Formula  Functional  Singlet-triplet gap of the attacker [kJ/mol]
AlH + H$_3$C–SiH$_3$ insertion reaction  CCSD(T) (PySCF, basis: cc-pV(T+d)Z)  182.34
B(OH) + H$_3$C–SiH$_3$ insertion reaction  CCSD(T) (PySCF, basis: cc-pV(T+d)Z)  294.68